{"formula": "Y5Zr3Ni16As12", "sg": "P-62m", "xc": "PBEsol", "SC gap [meV]": 0.033, "London penetration length [nm]": 150, "coherence length in the superconducting state [nm]": 690, "phonon-enhanced Sommerfeld coefficient [mJ/(K² mol of formula units)]": 68, "Fermi-level density of states g(EF) summed over spin [per eV per atom]": 0.58, "Drude plasma energy [eV]": 1.5}